Calculated properties

lanthanum nickel palladium germanide La2NiPdGe4 (#38) by r2SCAN => V/N 20.2 Å³/atom
LaPdPtGa (P-3m1) by r2SCAN => reflection dip wavelength λ_dip 510 nm, reflectance at the local minimum of the reflection spectrum 39 %
thallium calcium iodide TlCaI3 (#63) by r2SCAN+rVV10 => electron effective mass along a 0.36 m_0, b-axis electron effective mass 0.65 m_0, c-axis electron effective mass 0.89 m_0
CaFeAl4 intermetallic (#51) by r2SCAN => D(EF) 0.29 per eV per atom
Fe6OF11 (#38) by HSE06 => calculated Eg 1.03 eV
Mn3Pd7Cu2 (Fmmm) by r2SCAN => Mn 3d partial density of states at the Fermi level per eV per Mn atom 0.18, Pd 4d partial density of states at the Fermi level per eV per Pd atom 0.24, Cu 3d partial density of states at the Fermi level per eV per Cu atom 0.12
C12H10Br2CdN4S4 (#18) by r2SCAN+rVV10 => electron band mass 4.20 m_0
CsRbTl2Te2 (P-3m1) by r2SCAN+rVV10 => V/N 38.8 Å³/atom
Mg5Pt2Ga5 (C2/m) by r2SCAN => Ga–Ga nearest-neighbor distance 2.50 Å, Pt–Ga nearest-neighbor distance 2.51 Å, Mg–Pt nearest-neighbor distance 2.73 Å
Mg6CuZn intermetallic (#139) by r2SCAN => 450 nm reflectance 89 %, 550 nm reflectance 88 %, 633 nm reflectance 86 %, 650 nm reflectance 86 %
Fr2SbCl5 (I4mm) by r2SCAN+rVV10 => electron band mass 1.20 m_0
Y5Zr4 intermetallic (#139) by r2SCAN => V/N 28.3 Å³/atom